Crystal; Symmetry; System; Method; Result
Al4Pd5Sc; P4/mmm; -; DFT (LDA); D(E) averaged from about 0.2 eV below to about 0.2 eV above EF 0.446 states/eV per atom
Rh; -; ε_[110] = +2%, uniaxial; r2SCAN-L; "D(E) averaged from about 0.2 eV below to about 0.2 eV above EF 1.429 states/eV per atom; average Fermi velocity 5.651 10⁵ m/s; ΔE vs. the undeformed cell 6.777 meV/atom; σ_uniaxial (tensile > 0) 7.240 GPa"
Al4CuCo2; R-3m; -; optPBE-vdW; D(E) averaged from about 0.2 eV below to about 0.2 eV above EF 0.368 states/eV per atom
TiNbN2; P4/mmm; +0.8% biaxial strain in the (001) plane; DFT (r2SCAN); "D(E) averaged from about 0.2 eV below to about 0.2 eV above EF 0.465 states/eV per atom; average Fermi velocity 7.919 10⁵ m/s; average in-plane stress (tensile positive) 5.379 GPa"
AgCo7; Fm-3m; -; hybrid DFT (HSE06); "D(E) averaged from about 0.2 eV below to about 0.2 eV above EF 0.295 states/eV per atom; spin polarisation near the Fermi level -17.33 %; largest atomic spin magnetic moment 2.189 μ_B"
Zn6Cu2Mg; C2/m; using the MgAu2Zn6 cell parameters; r2SCAN+SOC; D(E) averaged from about 0.2 eV below to about 0.2 eV above EF 0.292 states/eV per atom
ZrTaAg8; C2/m; -; DFT (LDA); D(E) averaged from about 0.2 eV below to about 0.2 eV above EF 0.442 states/eV per atom
D022 Al3V; I4/mmm; biaxially strained by +1% in the (110) plane; DFT (r2SCAN); "D(E) averaged from about 0.2 eV below to about 0.2 eV above EF 0.217 states/eV per atom; average Fermi velocity 2.032 10⁵ m/s; ΔE vs. the undeformed cell 2.965 meV/atom; average in-plane stress (tensile positive) 3.321 GPa"
Mo2ReS3Se3; Cm; -; rVV10; D(E) averaged from about 0.2 eV below to about 0.2 eV above EF 0.496 states/eV per atom
AuSrP; P-6m2; -; DFT-PBEsol; D(E) averaged from about 0.2 eV below to about 0.2 eV above EF 0.217 states/eV per atom
Al2CoIr; P4/mmm; using the IrCoGa2 cell parameters; DFT (r2SCAN); "D(E) averaged from about 0.2 eV below to about 0.2 eV above EF 0.255 states/eV per atom; average Fermi velocity 5.775 10⁵ m/s; spin polarisation near the Fermi level 44.60 %; largest atomic spin magnetic moment 0.674 μ_B"
B20 CrGe; -; -; WC; "D(E) averaged from about 0.2 eV below to about 0.2 eV above EF 0.962 states/eV per atom; spin polarisation near the Fermi level 29.82 %; largest atomic spin magnetic moment 0.725 μ_B"